Simulation summary

zincite (ZnO), Sb_Zn center, charge +1, atom: O with 1 Sb at 2.04 Å and 3 Zn at 2.08 to 2.09 Å, 2.0 Å from the defect; PBEsol ΔSCF on r2SCAN geometries (remark: such values missed their lab check); O 1s XPS chemical shift relative to the defect-free host: 0.96 eV
zinc-blende BP [F-43m], interstitial Al, charge +3; HSE06 (remark: from a small supercell, whose images affect the defect strongly); Al self-force constant (same in all directions): 20.3 eV/Å²
dissociative electron attachment to gas-phase MoF2(OH) producing MoF2⁻ and OH; PBE0-D3(BJ)//ωB97X-D3(BJ) (remark: not checked against measurements; a ground state's spin is unsure); thermodynamic threshold energy at 0 K: 2.96 eV
gas-phase reaction WCl(NMe2)5 → WCl(NMe2)4 + NMe2; a collision-limit estimate on r2SCAN-D4//PBE0-D3(BJ) (remark: not checked against measurements); log₁₀ of the upper-bound high-pressure-limit rate coefficient in s⁻¹ at 200 °C: -0.4; log₁₀ of the upper-bound high-pressure-limit rate coefficient in s⁻¹ at 300 °C: 3.3; log₁₀ of the upper-bound high-pressure-limit rate coefficient in s⁻¹ at 400 °C: 5.9
monoclinic (P21/c) HfO2 with Y on 12.5% of the cation sites and compensating vacancies on 3.12% of the O sites, with the dopants filling adjacent cation planes in turn, normal to the polar phase's a axis, stress-free, Hf28Y4O62 cell; r2SCAN+rVV10; average transverse effective charge Z*T of Y: 3.86 e; average transverse effective charge Z*T of Hf: 5.07 e; average transverse effective charge Z*T of O: -2.54 e
PhSH adsorbed on bare θ-TaN(0001), ending in Ta, molecular adsorbate, areal density 1.12 nm⁻²; rev-vdW-DF2 (remark: the same calculation in r2SCAN+rVV10 missed its lab check; the surface is metastable, as it has a lower form; at best metastable, as a reacted form is lower in r2SCAN+rVV10); E_slab+ads − E_slab − E_ads,free: -4.34 eV
zinc-blende GaAs, V_Ga center, charge -1, spin 1, about C3v symmetry, nucleus: As with 3 Ga at 2.43 Å, 3.63 Å from the atom with the most spin; DD-PBE0 on HSE06 geometries (remark: probably depends on the cell's size; rough, as it's sensitive to the k-mesh; the isotropic part lacks core polarization); isotropic part of the ⁷⁵As hyperfine interaction: -5.92 MHz; ⁷⁵As anisotropic HFCC (A∥ − A_iso)/2: -1.74 MHz
2H-WSe2, Zr_W center, best-case growth conditions for incorporation, μ_Zr = -2.88 eV and μ_W = 0 eV with the elemental standard states as zero; r2SCAN+rVV10 with HSE06 band edges (remark: a lower state may be missing; not checked against measurements); formation energy at the VBM for charge state 0: 1.56 eV
β-Si3N4(0001) with 6.0 NH2 and 6.0 NH per nm², surface N atom (bonded to 2 H and Si, and to Hf of the adsorbate; 0.1 Å above the adsorbate-free surface's top heavy atom; one of 3 alike) beside the adsorbed product of the step Hf-N-H* + Ti(NMe2)4 → Hf-N-Ti(NMe2)3* + HNMe2 (earlier: HfCl4 binds at N-H and loses Cl as HCl, then NH3 replaces the grafted group's Cl with NH2, releasing HCl (three times)), coverage 0.67 per nm²; HSE06 ΔSCF on r2SCAN+rVV10 geometries (remark: its lab check passed, but had no case like this; the product may have lower forms); N 1s binding energy (referenced to the vacuum level of the adsorbate-free surface, calibrated to one measured line): 402.23 eV; N 1s relative binding energy (substrate line set to zero): 1.80 eV
erbium-doped ZrO2, monoclinic P21/c polymorph, 6.25% cation-site substitution, 1.56% of O sites vacant as compensation, film constrained in plane to the (001) net of the polar phase, biaxially strained by 0%, own lowest-energy orientation, alloy modeled by one Zr30Er2O63 SQS; LDA (remark: not checked against measurements); smallest pseudocubic lattice constant: 5.030 angstrom; intermediate pseudocubic lattice parameter: 5.219 angstrom; pseudocubic long-axis length: 5.263 angstrom
an isolated pair of neutral Be and Sb atoms, lowest electronic state found, spin-unrestricted; scalar-relativistic LDA (remark: unlike r2SCAN's); N↑ − N↓ at 2.2 Å separation: 1
bare TiN(100), ordered monolayer of the phosphonic acid C6H7O3P (R-PO(OH)2 → RPO3H* + ½ H2, R = phenyl), 3.2 molecules per nm², 2 per cell; r2SCAN+rVV10 on rev-vdW-DF2 geometries (remark: not checked against measurements); reaction energy per molecule relative to the uncoated surface and gas-phase molecules (negative = favorable): -3.62 eV; bare-surface work function Φ0: 2.79 eV